First-principles data

r2SCAN with spin–orbit coupling predicts that holes in the valence band of Ag₃P₁₁ (Cm) (remark: The undoped crystal's own electrons and holes change the coefficient by 10 μV/K or more up to 10¹⁸ per cm³ at 900 K, and the second set's often at heavier doping and lower temperature too. Those values hang on the gap, and on giving electrons and holes the same relaxation time. r2SCAN usually makes a gap too narrow. HSE06 gives these bands a gap of 1.44 eV) has a Seebeck coefficient at 300 K (doping 1e+18 per cm³) of 377 μV/K, a Seebeck coefficient at 300 K (doping 1e+19 per cm³) of 190 μV/K, a Seebeck coefficient at 300 K (doping 1e+20 per cm³) of 59 μV/K and a Seebeck coefficient at 300 K (doping 1e+21 per cm³) of 29 μV/K.
HSE06 with spin–orbit coupling gives holes in the valence band of TaCa₂Na₃O₆ (Fddd) a Seebeck coefficient at 300 K (doping 1e+18 per cm³) of 754 μV/K, a Seebeck coefficient at 300 K (doping 1e+19 per cm³) of 556 μV/K, a Seebeck coefficient at 300 K (doping 1e+20 per cm³) of 359 μV/K and a Seebeck coefficient at 300 K (doping 1e+21 per cm³) of 172 μV/K.